compound, space group, theory, volume [Å³/atom]
CaGa, Cmcm, r2SCAN+rVV10, 25
NbTeSe, P3m1, optB86b-vdW, 24